Calculated properties

When amorphous Si0.9Al0.1O1.95 on GaSb is calculated with r2SCAN with hybrid band edges (remark: a learned potential made the glass; this method failed its lab check), the E<sub>c</sub>(Si<sub>0.9</sub>Al<sub>0.1</sub>O<sub>1.95</sub>) - E<sub>c</sub>(GaSb) is 4.138 eV and the E<sub>v</sub>(GaSb) - E<sub>v</sub>(Si<sub>0.9</sub>Al<sub>0.1</sub>O<sub>1.95</sub>) is 4.665 eV.

When GeAsSe(001) [Pnna] contacted by YAg(100) [Pm-3m] is calculated with r2SCAN+rVV10 with HSE06 band edges (remark: this method failed a lab check: a barrier's change between two metals on one substrate), the φ<sub>Bn</sub> is 1.33 eV and the φ<sub>Bp</sub> is 0.95 eV.

We ran r2SCAN+rVV10 with HSE06 band edges on BaSrTi<sub>2</sub>O<sub>6</sub>(110) [I4mm] [perovskite (100)] contacted by Tb(10-10) [P6<sub>3</sub>/mmc] (remark: this method failed a lab check: a barrier's change between two metals on one substrate; 4f levels left out) and found that its φ<sub>Bn</sub> is 0.01 eV and its φ<sub>Bp</sub> is 3.29 eV.

When BaTiO<sub>3</sub>(11-20) [R3m] contacted by Bi(0001) [R-3m] is calculated with r2SCAN+rVV10 with HSE06 band edges (remark: this method failed a lab check: a barrier's change between two metals on one substrate), the φ<sub>Bn</sub> is 0.59 eV and the φ<sub>Bp</sub> is 3.08 eV.

We ran r2SCAN+rVV10 with HSE06 band edges on Si<sub>3</sub>N<sub>4</sub>(10-10) [P6<sub>3</sub>/m] contacted by SrSn<sub>2</sub>As<sub>2</sub>(0001) [R-3m] (remark: this method failed a lab check: a barrier's change between two metals on one substrate) and found that its φ<sub>Bn</sub> is 3.74 eV and its φ<sub>Bp</sub> is 2.06 eV.

When amorphous Ge0.9Ta0.1O2.05 on GaN is calculated with r2SCAN with hybrid band edges (remark: a learned potential made the glass; this method failed a lab check: barrier for electrons), the E<sub>c</sub>(Ge<sub>0.9</sub>Ta<sub>0.1</sub>O<sub>2.05</sub>) - E<sub>c</sub>(GaN) is 1.161 eV.

When AcCl<sub>3</sub>(10-10) [P6<sub>3</sub>/m] contacted by Cr<sub>3</sub>C(010) [Pnma] is calculated with r2SCAN+rVV10 with HSE06 band edges (remark: this method failed a lab check: a barrier's change between two metals on one substrate), the φ<sub>Bn</sub> is 1.61 eV and the φ<sub>Bp</sub> is 4.66 eV.

We ran r2SCAN+rVV10 with HSE06 band edges on the interface between Ir(111) and bixbyite-structured Sc<sub>2</sub>O<sub>3</sub>(110) and found that its φ<sub>Bn</sub> is 2.74 eV.

We ran r2SCAN with HSE06 band edges on a Mg<sub>2</sub>La contact to 4H-SiC(000-1) (remark: this method failed its lab check) and found that its φ<sub>Bn</sub> is 2.51 eV and its φ<sub>Bp</sub> is 0.63 eV.

We ran r2SCAN+rVV10 with HSE06 band edges on the interface between Ti(0001) and matlockite-structured LaOBr(001) and found that its φ<sub>Bn</sub> is 1.19 eV.

We ran r2SCAN+rVV10 with HSE06 band edges on AlSb(110) [F-43m] contacted by Ti<sub>2</sub>AlC(0001) [P6<sub>3</sub>/mmc] (remark: this method failed a lab check: a barrier's change between two metals on one substrate) and found that its φ<sub>Bn</sub> is 0.80 eV and its φ<sub>Bp</sub> is 0.75 eV.

We ran r2SCAN+rVV10 with HSE06 band edges on Ga<sub>2</sub>O<sub>3</sub>(100) [C2/m] contacted by ScSb(100) [Fm-3m] (remark: this method failed a lab check: a barrier's change between two metals on one substrate) and found that its φ<sub>Bn</sub> is 0.04 eV and its φ<sub>Bp</sub> is 4.13 eV.

When a-SiO<sub>1.22</sub>N<sub>0.52</sub> on 4H-SiC is calculated with r2SCAN with hybrid band edges (remark: a learned potential made the glass; this method failed a lab check: barrier for electrons), the E<sub>c</sub>(SiO1.22N0.52) - E<sub>c</sub>(4H-SiC) is 2.461 eV.

When an AgZn contact to SiGe(110) is calculated with r2SCAN with HSE06 band edges (remark: this method failed its lab check), the φ<sub>Bn</sub> is 0.84 eV and the φ<sub>Bp</sub> is 0.19 eV.

When InGaP<sub>2</sub>(112) [P-4m2] [zincblende (110)] contacted by Zr<sub>5</sub>Si<sub>3</sub>(10-10) [P6<sub>3</sub>/mcm] is calculated with r2SCAN+rVV10 with HSE06 band edges (remark: this method failed a lab check: a barrier's change between two metals on one substrate), the φ<sub>Bn</sub> is 0.77 eV and the φ<sub>Bp</sub> is 1.01 eV.

We ran r2SCAN with HSE06 band edges on a HfSi<sub>2</sub> contact to ZnSe(110) (remark: this method failed a lab check: a barrier's change between two contacts on one III–V crystal; this method failed a lab check: a barrier's change between two nitrides or other such compounds on Si or Ge) and found that its φ<sub>Bn</sub> is 0.86 eV and its φ<sub>Bp</sub> is 1.43 eV.

We ran r2SCAN with HSE06 band edges on ErAu2 on GaN(000-1) (remark: this method failed its lab check; 4f levels left out) and found that its φ<sub>Bn</sub> is 1.17 eV and its φ<sub>Bp</sub> is 1.98 eV.

We ran r2SCAN with HSE06 band edges on a Ru<sub>2</sub>B<sub>3</sub> contact to AlN(10-10) (remark: this method failed its lab check) and found that its φ<sub>Bn</sub> is 2.77 eV and its φ<sub>Bp</sub> is 2.83 eV.

When a-Ta<sub>0.9</sub>Be<sub>0.1</sub>O<sub>1.43</sub>N<sub>0.61</sub> on 4H-SiC is calculated with r2SCAN with hybrid band edges (remark: a learned potential made the glass; this method failed a lab check: barrier for electrons), the E<sub>c</sub>(Ta<sub>0.9</sub>Be<sub>0.1</sub>O<sub>1.43</sub>N<sub>0.61</sub>) - E<sub>c</sub>(4H-SiC) is -0.26 eV.

When TeO<sub>2</sub>(110) [P4<sub>1</sub>2<sub>1</sub>2] contacted by NiSi<sub>2</sub>(111) [Fm-3m] is calculated with r2SCAN+rVV10 with HSE06 band edges (remark: this method failed a lab check: a barrier's change between two metals on one substrate), the φ<sub>Bn</sub> is 1.76 eV and the φ<sub>Bp</sub> is 2.36 eV.

When Cu<sub>2</sub>GeS<sub>3</sub>(010) [Cc] contacted by ZrW<sub>2</sub>(110) [Fd-3m] is calculated with r2SCAN+rVV10 with HSE06 band edges (remark: this method failed a lab check: a barrier's change between two metals on one substrate), the φ<sub>Bn</sub> is 0.24 eV and the φ<sub>Bp</sub> is 0.99 eV.

When CdAs<sub>2</sub>O<sub>6</sub>(10-10) [P-31m] contacted by Ti<sub>5</sub>Si<sub>3</sub>(10-10) [P6<sub>3</sub>/mcm] is calculated with r2SCAN+rVV10 with HSE06 band edges (remark: this method failed a lab check: a barrier's change between two metals on one substrate), the φ<sub>Bn</sub> is 0.25 eV and the φ<sub>Bp</sub> is 3.97 eV.

We ran r2SCAN with HSE06 band edges on LaPt2 on InP(001) (remark: this method failed its lab check) and found that its φ<sub>Bn</sub> is 0.14 eV and its φ<sub>Bp</sub> is 1.19 eV.

We ran r2SCAN with HSE06 band edges on Ru on InGaAs2(001) (remark: this method failed a lab check: a barrier's change between two contacts on one III–V crystal; this method failed a lab check: a barrier's change between two nitrides or other such compounds on Si or Ge) and found that its φ<sub>Bn</sub> is -0.08 eV and its φ<sub>Bp</sub> is 0.60 eV.